DFT results

* ZrSnS3Se in P3m1: PBE+D3(BJ) formation energy per atom -1.04 eV/atom
* GaAl3Sb4 in Pmm2: SCAN (remark: doubtful: it includes the strain energy of another functional's geometry) formation energy per atom 0.12 eV/atom
* HgSnSe2 in R-3m: GGA-PBE formation energy per atom -0.25 eV/atom
* CoFe in R-3m: DFT-LDA (remark: doubtful: it includes the strain energy of another functional's geometry) formation energy per atom 0.11 eV/atom
* PtPdNiSi in Pmc2_1: GGA-PBEsol formation energy per atom -0.36 eV/atom
* CuGaO2 in Cmmm: GGA-PBE formation energy per atom -1.11 eV/atom
* Sc2InYN4 in P2/m: revPBE (remark: doubtful: it includes the strain energy of another functional's geometry) formation energy per atom -1.10 eV/atom
* Sb2POCl in P4/nmm: r²SCAN (remark: doubtful: it includes the strain energy of another functional's geometry) formation energy per atom -0.63 eV/atom